First-principles data

DFT-r2SCAN run on V4Co5Sb5 in I-4 finished: V/N = 16.7 A^3/atom
r²SCAN+U run on Rb2CoO3 in Cmce finished: energy above the hull (EAH) = 0.0 meV per atom, density ρ = 4.06 g/cm3
r²SCAN+rVV10 run on KC2O4N5·2H2O in P1 finished: K 3p orbital occupancy per atom = 6.0, occupied K 3p band centre relative to the VBM = -10.08 eV, C 2p orbital occupancy per atom = 2.1, occupied C 2p band centre relative to the VBM = -4.80 eV, O 2p orbital occupancy per atom = 4.6, occupied O 2p band centre relative to the VBM = -2.62 eV
DFT-r2SCAN run on Ba2Ca2Mg15 in R-3m finished: V/N = 28.4 A^3/atom